First-principles data

At the r2SCAN level, FeSi-type manganese monosilicide shows a F_vib(50 K) of 51 meV/atom, a F_vib(100 K) of 49 meV/atom, a F_vib(200 K) of 40 meV/atom, a F_vib(298 K) of 22 meV/atom, a F_vib(600 K) of -73 meV/atom and a F_vib(1000 K) of -257 meV/atom.

At the r2SCAN level, hexagonal AlGd₃S₇Zn (space group P6₃) shows a F_vib(50 K) of 38 meV/atom, a F_vib(100 K) of 34 meV/atom, a F_vib(200 K) of 17 meV/atom, a F_vib(298 K) of -11 meV/atom, a F_vib(600 K) of -136 meV/atom and a F_vib(1000 K) of -361 meV/atom.

At the r2SCAN+rVV10 level, cubic HoBi (holmium bismuthide) (space group Fm3̄m) shows a F_vib(50 K) of 16 meV/atom, a F_vib(100 K) of 8 meV/atom, a F_vib(200 K) of -24 meV/atom, a F_vib(298 K) of -67 meV/atom, a F_vib(600 K) of -245 meV/atom and a F_vib(1000 K) of -540 meV/atom.

According to r2SCAN+U, monoclinic BaF₇GaMn (space group C2/c) has a F_vib(50 K) of 47 meV/atom, a F_vib(100 K) of 44 meV/atom, a F_vib(200 K) of 30 meV/atom, a F_vib(298 K) of 7 meV/atom, a F_vib(600 K) of -103 meV/atom and a F_vib(1000 K) of -307 meV/atom.

At the r2SCAN level, rhombohedral Au₅MnY₃ (space group R3̄) shows a F_vib(50 K) of 17 meV/atom, a F_vib(100 K) of 9 meV/atom, a F_vib(200 K) of -22 meV/atom, a F_vib(298 K) of -65 meV/atom, a F_vib(600 K) of -241 meV/atom and a F_vib(1000 K) of -534 meV/atom.

At the r2SCAN level, monoclinic Bi₂O₅Sr₂ (space group P2₁/m) shows a F_vib(50 K) of 47 meV/atom, a F_vib(100 K) of 43 meV/atom, a F_vib(200 K) of 27 meV/atom, a F_vib(298 K) of 1 meV/atom, a F_vib(600 K) of -116 meV/atom and a F_vib(1000 K) of -329 meV/atom.

At the r2SCAN level, orthorhombic Li₂GeO₃ (lithium metagermanate) (space group Cmc2₁) shows a F_vib(50 K) of 78 meV/atom, a F_vib(100 K) of 77 meV/atom, a F_vib(200 K) of 71 meV/atom, a F_vib(298 K) of 58 meV/atom, a F_vib(600 K) of -14 meV/atom and a F_vib(1000 K) of -164 meV/atom.

At the r2SCAN level, orthorhombic Ag₂GeO₃ (silver metagermanate) (space group P2₁2₁2₁) shows a F_vib(50 K) of 55 meV/atom, a F_vib(100 K) of 51 meV/atom, a F_vib(200 K) of 34 meV/atom, a F_vib(298 K) of 9 meV/atom, a F_vib(600 K) of -105 meV/atom and a F_vib(1000 K) of -312 meV/atom.

According to r2SCAN, tetragonal AlBaFO₄Sr₂ (space group I4/mcm) has a F_vib(50 K) of 55 meV/atom, a F_vib(100 K) of 52 meV/atom, a F_vib(200 K) of 40 meV/atom, a F_vib(298 K) of 19 meV/atom, a F_vib(600 K) of -83 meV/atom and a F_vib(1000 K) of -275 meV/atom.

According to r2SCAN, orthorhombic BGaO₄Pb (space group Pnma) has a F_vib(50 K) of 84 meV/atom, a F_vib(100 K) of 82 meV/atom, a F_vib(200 K) of 73 meV/atom, a F_vib(298 K) of 56 meV/atom, a F_vib(600 K) of -27 meV/atom and a F_vib(1000 K) of -189 meV/atom.

At the r2SCAN+U level, monoclinic CoO₆Si₂Zn (space group C2/c) shows a F_vib(50 K) of 86 meV/atom, a F_vib(100 K) of 85 meV/atom, a F_vib(200 K) of 78 meV/atom, a F_vib(298 K) of 64 meV/atom, a F_vib(600 K) of -9 meV/atom and a F_vib(1000 K) of -159 meV/atom.

According to r2SCAN, tetragonal EuKNaNbO₅ (space group P4/nmm) has a F_vib(50 K) of 57 meV/atom, a F_vib(100 K) of 55 meV/atom, a F_vib(200 K) of 42 meV/atom, a F_vib(298 K) of 22 meV/atom, a F_vib(600 K) of -79 meV/atom and a F_vib(1000 K) of -268 meV/atom.

At the r2SCAN+U level, cubic Ba₂FeO₆Sb (space group Fm3̄m) shows a F_vib(50 K) of 56 meV/atom, a F_vib(100 K) of 54 meV/atom, a F_vib(200 K) of 43 meV/atom, a F_vib(298 K) of 24 meV/atom, a F_vib(600 K) of -73 meV/atom and a F_vib(1000 K) of -258 meV/atom.

According to r2SCAN, V4Zn5 (space group I4/mmm) has a F_vib(50 K) of 33 meV/atom, a F_vib(100 K) of 31 meV/atom, a F_vib(200 K) of 14 meV/atom, a F_vib(298 K) of -13 meV/atom, a F_vib(600 K) of -139 meV/atom and a F_vib(1000 K) of -365 meV/atom.

At the r2SCAN+U level, rhombohedral NiO₆PbSr₃ (space group R3̄c) shows a F_vib(50 K) of 50 meV/atom, a F_vib(100 K) of 48 meV/atom, a F_vib(200 K) of 36 meV/atom, a F_vib(298 K) of 15 meV/atom, a F_vib(600 K) of -89 meV/atom and a F_vib(1000 K) of -283 meV/atom.

According to r2SCAN+rVV10, orthorhombic Si₂Te (space group Cmcm) has a F_vib(50 K) of 45 meV/atom, a F_vib(100 K) of 41 meV/atom, a F_vib(200 K) of 24 meV/atom, a F_vib(298 K) of -2 meV/atom, a F_vib(600 K) of -122 meV/atom and a F_vib(1000 K) of -339 meV/atom.

At the r2SCAN level, tetragonal Co₂Ge₂Sr (space group I4/mmm) shows a F_vib(50 K) of 31 meV/atom, a F_vib(100 K) of 28 meV/atom, a F_vib(200 K) of 10 meV/atom, a F_vib(298 K) of -19 meV/atom, a F_vib(600 K) of -151 meV/atom and a F_vib(1000 K) of -385 meV/atom.

According to r2SCAN, orthorhombic CoCr₂S₃Se (space group Imm2) has a F_vib(50 K) of 43 meV/atom, a F_vib(100 K) of 41 meV/atom, a F_vib(200 K) of 29 meV/atom, a F_vib(298 K) of 7 meV/atom, a F_vib(600 K) of -101 meV/atom and a F_vib(1000 K) of -303 meV/atom.

According to r2SCAN, orthorhombic Ba₂O₅Sc₂ (space group Pnma) has a F_vib(50 K) of 53 meV/atom, a F_vib(100 K) of 50 meV/atom, a F_vib(200 K) of 38 meV/atom, a F_vib(298 K) of 17 meV/atom, a F_vib(600 K) of -86 meV/atom and a F_vib(1000 K) of -279 meV/atom.

According to r2SCAN, Y3CuSnS7 (space group P63) has a F_vib(50 K) of 36 meV/atom, a F_vib(100 K) of 33 meV/atom, a F_vib(200 K) of 16 meV/atom, a F_vib(298 K) of -12 meV/atom, a F_vib(600 K) of -138 meV/atom and a F_vib(1000 K) of -364 meV/atom.

At the r2SCAN+rVV10 level, tetragonal SeSr₅Te₄ (space group I4/mmm) shows a F_vib(50 K) of 18 meV/atom, a F_vib(100 K) of 11 meV/atom, a F_vib(200 K) of -18 meV/atom, a F_vib(298 K) of -59 meV/atom, a F_vib(600 K) of -229 meV/atom and a F_vib(1000 K) of -514 meV/atom.

At the r2SCAN+U level, rhombohedral AlCrGa₂O₆ (space group R3) shows a F_vib(50 K) of 79 meV/atom, a F_vib(100 K) of 78 meV/atom, a F_vib(200 K) of 73 meV/atom, a F_vib(298 K) of 62 meV/atom, a F_vib(600 K) of -6 meV/atom and a F_vib(1000 K) of -151 meV/atom.

According to r2SCAN+U, orthorhombic MgNiO₆Pt₂ (space group Cmmm) has a F_vib(50 K) of 77 meV/atom, a F_vib(100 K) of 76 meV/atom, a F_vib(200 K) of 70 meV/atom, a F_vib(298 K) of 57 meV/atom, a F_vib(600 K) of -17 meV/atom and a F_vib(1000 K) of -170 meV/atom.

At the r2SCAN+U level, perovskite DyO₃V shows a F_vib(50 K) of 65 meV/atom, a F_vib(100 K) of 64 meV/atom, a F_vib(200 K) of 56 meV/atom, a F_vib(298 K) of 40 meV/atom, a F_vib(600 K) of -45 meV/atom and a F_vib(1000 K) of -213 meV/atom.